* ordered In0.5Al0.5P0.5As0.5 [Pmm2, orthorhombic], external pressure of 3 GPa: GLLB-SC electron band mass 0.31 m_0